| crystal | space group | case | method | remark | conduction-band effective mass [mₑ] | experiment |
|---|---|---|---|---|---|---|
| monoclinic Ag2ZnSiS4 | Pc, #7 | +1% uniaxial strain parallel to [001] | DFT-r2SCAN | - | 0.22 | - |
| M-Nb2O5 | - | +2% uniaxial deformation along [110], cell otherwise fixed | DFT-PBEsol | - | 0.54 | unstrained Nb2O5 (phase not stated): electron mass 3 m_e (density-of-states) |
| triclinic C16H4F6P2Se2 | P-1, #2 | - | rVV10 | doubtful: the cell isn't fully relaxed | 3.71 | - |
| wurtzite ZnO | P63mc | - | DFT-PBEsol | - | 0.14 | electron mass 0.24 m_e (298 K) |
| tetragonal Ba4Zr3TiO12 | P4/mmm, #123 | - | r2SCAN+rVV10 | - | 0.78 | - |
| PbCoF4 | C2/m | - | optPBE-vdW | - | 5.01 | - |
| rhombohedral CaZnAsI | R-3m, #166 | under +1.8% shear between [1-100] and [0001] | rev-vdW-DF2 | - | 0.12 | - |
| rhombohedral BaGa2HfO6 | R-3, #148 | - | rSCAN | - | 0.43 | - |
| trigonal W2Mo2SeTe7 | P3m1, #156 | +1% uniaxial strain parallel to [1-100] | DFT (LDA) | doubtful: the gap is so narrow that the bands may be inverted | 0.76 | - |
| tetragonal Rb2CdGeO4 | I-4, #82 | - | DFT (LDA) | - | 0.35 | - |
| orthorhombic MgYNO | Pca2_1, #29 | - | DFT-PBEsol | - | 0.23 | - |
| Ge2H4O2SSe | Pc | at 3 GPa | rVV10 | - | 0.66 | - |
| CO2 | Pbcn | at 3 GPa | HSE06+D3 | - | 0.72 | - |
| hexagonal GeO2 | - | - | DFT-HSE06 | - | 0.42 | - |
| C4H6N2S2Pb | Pmmn | - | rVV10 | doubtful | 0.65 | - |
| rhombohedral As | R-3m, #166 | - | MN12-SX | - | 0.41 | - |
| trigonal MgZn5S4Se2 | P3m1, #156 | - | r2SCAN+D4 | - | 0.18 | - |
| orthorhombic BaBF5 | Pmn2_1, #31 | - | DFT-r2SCAN | - | 0.58 | - |
| cubic LiNbRhAl | F-43m, #216 | - | rSCAN | doubtful: the gap is so narrow that the bands may be inverted | 0.24 | - |
| monoclinic Sr2BiSbO6 | C2/m, #12 | - | WC | - | 0.44 | - |
| tetragonal Pb5S2SeTe2 | I4mm, #107 | (110) in-plane biaxial strain of +2.4%, no out-of-plane cell relaxation | DFT-r2SCAN | - | 1.38 | - |
| trigonal LaPtSbO6 | P-31c, #163 | - | DFT-r2SCAN | - | 2.57 | - |
| calcite-type FeBO3 | R-3c | +2% uniaxial strain along [0001], other dimensions held | DFT-PBEsol | doubtful | 1.83 | - |
| orthorhombic CClN | Pmmn, #59 | 1.5 GPa | r2SCAN+D3(BJ) | - | 0.83 | - |